cubic K2ZrTaO6 (Fm-3m, #225), +1.5% (001) biaxial strain
functional: HSEsol
theoretical band gap: 0.0 eV

orthorhombic Zr3TiNb2Ge4 (Amm2, #38), +2.25% [001]/[010] shear strain
functional: HSE06
theoretical band gap: 0.0 eV

trigonal BaRhO6I (P312, #149)
functional: HSE06
remark: doubtful: two programs disagree under PBEsol
theoretical band gap: 3.7 eV

C9H10As2 (P21)
functional: LDA
theoretical band gap: 3.0 eV

orthorhombic B5Al3PSb7 (Pmm2, #25), uniaxial [100] strain of -0.8%
functional: HSE06
remark: doubtful
theoretical band gap: 0.2 eV

WS2, freestanding sheet, biaxial in-plane strain ε = +0.5%
functional: HSE06
theoretical band gap: 2.2 eV

tetragonal Cs3NbO8 (I-42m, #121), at the lattice parameters of Rb3NbO8
functional: r2SCAN
theoretical band gap: 3.5 eV

tetragonal Fe4Ga3Ge (P4/mmm, #123)
functional: PBEsol+DMFT
theoretical band gap: 0.0 eV